## hexagonal HfZrN2 (P-6m2)
r2SCAN meta-GGA results
density of states within about 0.4 eV of the Fermi energy: 0.244 states/eV per atom

## monoclinic Ni5Co5Cu (Cm)
GGA-PBEsol results
mean interatomic distance between copper and its 12 nearest neighbouring atoms: 2.468 angstrom
mean interatomic distance between cobalt and its 12 nearest neighbouring atoms: 2.453 angstrom

## tetragonal dimanganese boride (I4/mcm), vanadium on the Mn site, 1 in 16
SOGGA results
remark: doubtful: it includes the strain energy of another functional's geometry
substitutional energy: -0.2 eV

## CaBi2S4 (R-3m), sheet, 1 layer
r2SCAN+D3(BJ) results
E_vac − E_CBM: 4.7 eV

## hexagonal TaNiGe (P-62m), neutral Ta on the Ni site (Ta_{Ni}), 27-atom cell, from the pure elements
GGA-PBEsol results
energy of formation: 0.5 eV

## tetragonal MgBeZn2O4 (I-42m)
r2SCAN meta-GGA results
direction-averaged hole mass mh (harmonic mean): 0.927 m_0

## rhombohedral Ge4S6SeTe (R3m)
HSE06 hybrid DFT results
computed bandgap: 0.0 eV

## EuPd3, (111) film, about 7 Å thick, with La for the outermost Eu
HSE06 hybrid DFT results
density of states within about 0.2 eV of the Fermi energy: 0.449 states/eV per atom
spin polarization around the Fermi energy: 28.87 %
largest atomic spin magnetic moment: 6.221 μ_B

## orthorhombic ScTeS (Cmcm), I on the Te site (I_{Te}), 1 in 12
optB88-vdW results
density of states within about 0.4 eV of the Fermi energy: 0.335 states/eV per atom

## Lu2Sc2Cu4O4Se3S (I4mm)
SevenNet-0 (machine-learned potential) results
ΔHf: -1.9 eV/atom

## trigonal Ti6In2N (10-10) surface (P-3m1), 20.4 Å film
HSE12s results
computed bandgap: 0.0 eV

## hexagonal MoNi5 (P-62m)
r2SCAN+rVV10 results
ΔHf: 0.0 eV/atom

## HfSeH2 (R-3m), sheet, 2 layers
r2SCAN+rVV10 results
me*: 0.69 m_0

## tetragonal LaZrPd2 (110) surface (P4/mmm), 7.1 Å film
GGA-PBEsol results
surface energy: 1.1 J m⁻²

## hexagonal CrNi5 (10-10) surface (P-62m), 3.7 Å film
SevenNet-l3i5 (machine-learned potential) results
surface energy: 2.5 J m⁻²

## monoclinic copper aluminum selenide (C2)
rVV10 results
a-axis lattice constant: 5.549 angstrom
b-axis length: 5.548 angstrom
cell length c: 5.687 angstrom
mass density: 4.713 g/cm^3
mean nearest-neighbour distance: 2.504 angstrom
mean interatomic distance between aluminum and its 8 nearest neighbouring atoms: 2.639 angstrom
experiment: CuAlSe2 (chalcopyrite, I-42d): density 4.7 g/cm³